DFT results

r2SCAN+rVV10 run on Y7PdSe5 in Cmcm finished: 4d-projected local density of states at the Fermi level per eV per yttrium atom = 0.66, 4d-projected local density of states at the Fermi level per eV per palladium atom = 0.15, 4p-projected local density of states at the Fermi level per eV per selenium atom = 0.068
r2SCAN+U run on GdCoTeO6 in P-31c, #163 finished: electron occupation of the 5d subshell per gadolinium atom = 1.0, centre of gravity of the occupied Gd 5d states with respect to the top of the valence band = -3.30 eV, electron occupation of the 4f subshell per gadolinium atom = 7.1, centre of gravity of the occupied Gd 4f states with respect to the top of the valence band = -2.73 eV, electron occupation of the 3d subshell per cobalt atom = 7.1, centre of gravity of the occupied Co 3d states with respect to the top of the valence band = -1.85 eV
r2SCAN+rVV10 run on NaYTeS in R3m, #160 finished: E(VB) − E(VB−1) = 0.00 eV
r2SCAN+rVV10 run on SrTeCl6 in R-3 finished: Sr-site V_zz = 0.162 ×10²¹ V/m², asymmetry parameter of the electric field gradient at Sr = 0.00, Sr quadrupolar coupling constant C_Q (absolute value) = 1.19 MHz, Sr NQR frequency ν_NQR (highest line) = 0.199 MHz, Te-site V_zz = -0.77 ×10²¹ V/m², asymmetry parameter of the electric field gradient at Te = 0.00
DFT (r2SCAN) run on W3Rh3Pt2 in Pmmm finished: atomic volume = 14.7 Å³/atom
DFT (r2SCAN) run on Na2Ti2As2O in I4/mmm, #139 finished: electron effective mass = 0.93 m_e
r2SCAN+rVV10 run on C12H18N2O2 in P21/c, #14 finished: m_e* (DOS) = 11 m_e, CB effective density of states at 300 K = 9e+20 per cm³, energy difference between the first and second conduction bands = 0.00 eV, hole effective mass m_h* = 7.5 m_e, hole DOS mass m_dh = 7.8 m_e, VB effective density of states at 300 K = 5.4e+20 per cm³
DFT (r2SCAN) run on Sr2Cu4InGe3 in P-4m2 finished: electron occupation of the 4s subshell per germanium atom = 1.6, germanium 4s band centre (filled states only, Fermi level at zero) = -8.47 eV, electron occupation of the 4p subshell per germanium atom = 3.5, germanium 4p band centre (filled states only, Fermi level at zero) = -2.66 eV